Simulation summary

compound	symmetry	case	measured	functional	calculated band gap [eV]
TiPtSi<sub>2</sub>	#31	(001) plane strained biaxially by +1.5%, remaining dimensions unchanged	-	DFT (r2SCAN)	0.00
beta-tridymite SiO<sub>2</sub>	-	uniaxial strain ∥ [0001]: -0.8%	unstrained SiO2 (phase not stated): band gap 9.0 eV (indirect)	HSE06@PBE	7.18
Ga<sub>3</sub>AlN<sub>4</sub>	#156	-	Al0.25Ga0.75N (alloy): optical gap 4.2 eV (film, nanostructure, 10 K, approximate absorption edge, waveguide layer in GaN quantum dot heterostructure, photoluminescence excitation)	hybrid DFT (HSE06)	3.63
ScGaO3	P63/mmc	-1.2% biaxial strain in the (11-20) plane	-	hybrid DFT (HSE06)	4.82
LuMn<sub>4</sub>Al<sub>8</sub>	#139	[110], [001] shear strain component = +1.2%	-	DFT (PBEsol)	0.00
Al<sub>2</sub>PAs	#156	-	-	DFT (PBEsol)	1.60
HgZn<sub>2</sub>SeTe<sub>2</sub>	#156	biaxially strained by -3.6% in the (0001) plane	-	PBEsol0	0.62
LaRh<sub>3</sub>	#166	uniaxial strain ∥ [11-20]: -2%	unstrained LaRh3 (CeNi3 type, P63/mmc): band gap 0 eV (a metal, no gap)	DFT (PBEsol)	0.00
Y2O3	P-421c	-	Y2O3 (Ia-3): band gap 5.6 eV (approximate)	DFT (r2SCAN)	3.87
Mg₄SSeTe₂	P4̄2m	+1% biaxial strain in the (001) plane, other dimensions held	-	HSE06@PBE	2.55
Au2O3	Fdd2	at 4 GPa	-	HSE06@PBE	2.48
Sn<sub>3</sub>S<sub>2</sub>Se<sub>4</sub>	-	2D slab, +1.6% equibiaxial in-plane strain	-	DFT (PBE)	0.94
rock salt NaCl	#225	-	band gap 9.0 eV	HSE06@PBE	6.47
LaTi<sub>2</sub>AlO<sub>6</sub>	#8	in the LaTi<sub>2</sub>SbO<sub>6</sub> lattice	-	vdW-DF-C09	0.34
MgO	#136	in the ZnO lattice	unstrained MgO (magnesia, Fm-3m): band gap 7.8 eV	DFT (r2SCAN)	4.13
MgZn<sub>5</sub>O<sub>6</sub>	#156	-	-	HSE06@PBE	2.69
Ca3PBi	Pm-3m	-	-	PBE+D3(BJ)	0.18
YLaAl<sub>2</sub>O<sub>6</sub>	#164	-	-	revTPSS	3.37
Re<sub>2</sub>S<sub>2</sub>SeTe	#156	-	-	DFT (r2SCAN)	0.00
Ag<sub>3</sub>In	#164	biaxially strained by +2.4% in the (0001) plane	-	DFT (r2SCAN)	0.00
Ga2SeS	P3m1	-	-	PBE+D3(BJ)	0.99
Mn<sub>2</sub>Ni<sub>4</sub>InSb	#166	-	-	DFT (PBE)	0.00
Hf<sub>2</sub>CN	#166	under uniaxial strain of +3% in the [0001] direction, other dimensions fixed	-	DFT (LDA)	0.00
Mg<sub>2</sub>Cd<sub>2</sub>P<sub>2</sub>BrCl	#5	uniaxial strain ∥ [010]: +1.5%	-	GLLB-SC	3.29